First-principles data

[r2SCAN] amorphous Sn62Si26Zn12 oxide (remark: a learned potential made the glass): dielectric constant κ (static) = 12.0
[r²SCAN with HSE06's shift] amorphous 64.4SiO2·13Li2O·22.6ZrO2 (remark: a learned potential made the glass): calculated Tauc band gap = 5.84 eV, refractive index at a wavelength of 633 nm = 1.655
[r²SCAN+rVV10] amorphous 30.5Ta2O5·25.8La2O3·43.8HfO2 (remark: a learned potential made the glass): material density = 7.620 g/cc, modulus of elasticity = 92.8 GPa, average cation CN = 6.38, mean bond length ⟨d⟩ = 2.208 angstrom, formation energy relative to the pure elements = -3.48 eV per atom
[r2SCAN] amorphous Si68Ca32 oxynitride with 18% N (remark: a learned potential made the glass): dielectric constant κ (static) = 8.04
[r2SCAN] amorphous In74Sn26 oxide (remark: a learned potential made the glass): dielectric constant κ (static) = 16.4
[r2SCAN] amorphous 78.8TiO2·21.2Al2O3 (remark: a learned potential made the glass): dielectric constant κ (static) = 19.9
[r²SCAN+rVV10] amorphous Zn70Al30 oxide (remark: a learned potential made the glass): material density = 4.715 g/cc, modulus of elasticity = 105 GPa, average cation CN = 4.17, mean bond length ⟨d⟩ = 1.920 angstrom, formation energy relative to the pure elements = -2.12 eV per atom
[r²SCAN with HSE06's shift] a-Sn15Ge19Si16Te50 (remark: a learned potential made the glass): refractive index at a wavelength of 1550 nm = 4.272
[r²SCAN+rVV10] a-As19Se76S5 (remark: a learned potential made the glass): material density = 4.192 g/cc, modulus of elasticity = 12.6 GPa, average coordination number = 2.19, mean bond length ⟨d⟩ = 2.380 angstrom, formation energy relative to the pure elements = 0.0347 eV per atom
[r²SCAN with HSE06's shift] a-Ge27Te40Se33 (remark: a learned potential made the glass): refractive index at a wavelength of 1550 nm = 3.417
[a learned potential] amorphous 55.6MgO·33.3SiO2·5.6Al2O3·5.6Ta2O5: mass density ρ_m = 3.502 g/cc, atomic density (N) = 80.65 atoms/nm³, average cation coordination = 4.646
[r²SCAN with HSE06's shift] a-Al0.44Hf0.4La0.16O1.48N0.146 (remark: a learned potential made the glass): calculated Tauc band gap = 4.64 eV, refractive index at a wavelength of 633 nm = 1.978